First-principles data

crystal & space group & experimental value & functional & result \\
\hline
Be1 Na2 S2 & Ibam & - & r²SCAN+rVV10 & D_calc 2.19 g/cm³; energy relative to competing phases -24 meV atom⁻¹; atomization energy per atom 3.75 eV per atom \\
InBF4 & I-42m & - & r2SCAN & D_calc 3.20 g/cm³; energy relative to competing phases 20 meV atom⁻¹; atomization energy per atom 4.72 eV per atom \\
Lu2ThPd2 & R-3 & - & r2SCAN & D_calc 11.08 g/cm³; energy relative to competing phases 93 meV atom⁻¹; atomization energy per atom 5.23 eV per atom; N(EF) 0.89 per eV per atom \\
O3 P1 V1 & P-31c & - & r²SCAN+U & D_calc 3.79 g/cm³; energy relative to competing phases 58 meV atom⁻¹ \\
C1 Mn2 & I4₁/amd & - & r2SCAN & D_calc 5.83 g/cm³; energy relative to competing phases 74 meV atom⁻¹; atomization energy per atom 4.69 eV per atom; N(EF) 0.16 per eV per atom \\
Li1 Mo1 S2 & P-1 & - & r2SCAN & D_calc 4.50 g/cm³; energy relative to competing phases 12 meV atom⁻¹; atomization energy per atom 4.42 eV per atom \\
BaZnAl & P-6m2 & - & LDA & D_calc 4.62 g/cm³; N(EF) 0.92 per eV per atom \\
tricalcium tungstate (Ca₃WO₆) & R-3 & - & r2SCAN & D_calc 4.79 g/cm³; energy relative to competing phases -54 meV atom⁻¹; atomization energy per atom 6.19 eV per atom \\
tin(IV) hydride (SnH₄) & P-3m1 & - & rev-vdW-DF2 & D_calc 2.29 g/cm³; energy relative to competing phases 121 meV atom⁻¹; N(EF) 0.11 per eV per atom \\
barium rhodate (BaRhO₃) & Pm-3m & - & r2SCAN & D_calc 7.36 g/cm³; energy relative to competing phases 101 meV atom⁻¹; atomization energy per atom 4.96 eV per atom; N(EF) 0.68 per eV per atom \\
Ge1 Hf1 Ni1 & Pnma & - & r2SCAN & D_calc 11.33 g/cm³; energy relative to competing phases 37 meV atom⁻¹; atomization energy per atom 5.73 eV per atom; N(EF) 0.12 per eV per atom \\
Ge1 P1 W1 & C2/m & - & r2SCAN & D_calc 10.13 g/cm³; energy relative to competing phases 124 meV atom⁻¹; atomization energy per atom 5.24 eV per atom; N(EF) 0.10 per eV per atom \\
lutetium oxyselenide (Lu₂O₂Se) & P-3m1 & - & PBE & D_calc 9.25 g/cm³; energy relative to competing phases -61 meV atom⁻¹; atomization energy per atom 6.45 eV per atom \\
rubidium lead trifluoride (RbPbF₃) & P6₃ & - & r2SCAN & D_calc 4.14 g/cm³; atomization energy per atom 3.81 eV per atom \\
F6 Ni1 Pt1 & R-3 & density = 6.35 g/cm³ (LiSbF6 type, powder) & PBE & D_calc 5.99 g/cm³; energy relative to competing phases -80 meV atom⁻¹; atomization energy per atom 3.66 eV per atom \\
Ga1 Li1 Sn2 & I4₁/amd & - & r2SCAN & D_calc 5.17 g/cm³; atomization energy per atom 2.88 eV per atom; N(EF) 0.025 per eV per atom \\